Computed values

DFT-PBEsol gives ZrSe2 (I41/amd) a cell volume per atom of 25 Å^3/atom.
PBE0@PBE gives HfZrCl₈ (P2) ((001) in-plane biaxial strain of +1.5%, no out-of-plane cell relaxation) a calculated smallest valence-to-conduction band gap at the same k-point of 6.045 eV.
rigid-ion Morse (force field) gives SnGeO₄ (Cmmm) (+2.4% uniaxial strain parallel to [010]) a total energy per atom referenced to zero strain of 8.235 meV atom⁻¹ and a stress along the uniaxial loading direction (positive for tension) of 10.02 GPa.
DFT-PBEsol gives V₄CN₃ (Pm3̄m) (at 7.5 GPa) an isotropic Poisson ratio (VRH) of 0.262, a polycrystalline longitudinal sound velocity of 10.10 km s⁻¹, a polycrystalline transverse sound velocity of 5.733 km s⁻¹ and a Debye temperature Θ_D from the average sound velocity of 936.1 K.
B3LYP predicts that hafnium zirconate (P4̄m2) (-1.5% strain along [001], no Poisson relaxation) has a calculated smallest valence-to-conduction band gap at the same k-point of 6.226 eV.
rev-vdW-DF2 predicts that PbCuTiO₄ (I4mm) has an a-axis lattice constant of 3.670 Å, a lattice parameter c of 12.88 Å, a theoretical density of 7.327 g/cm3 and an average nearest-neighbor distance ⟨d_NN⟩ of 2.029 Å.
PET-OMAD-S (machine-learned potential) predicts that PtNi₃Si₄ (R3) has a cell volume per atom of 12 Å^3/atom.
SevenNet-0 (machine-learned potential) gives NbZrSi2O8 (I-4m2) (remark: without LO-TO splitting) a highest Γ-point phonon frequency of 926 cm^-1.
PBEsol+D3(BJ) gives In₆Al₂P₇As (P3m1) a m_h* (harmonic average over directions) of 0.201 m₀.
DFT-PBEsol gives NbSiP (P4/nmm) an average DOS within approximately ±0.2 eV of the Fermi level of 0.222 states/eV per atom.
DFT-r2SCAN gives TaAl₅ (R3̄c) (+0.75% uniaxial strain parallel to [0001]) an average DOS within approximately ±0.4 eV of the Fermi level of 0.258 states/eV per atom.
MACE-MPA-0 (machine-learned potential) predicts that HfZrMoN₃ (P3m1) (+1.2% (0001) biaxial strain) has a cell volume per atom of 12 Å^3/atom.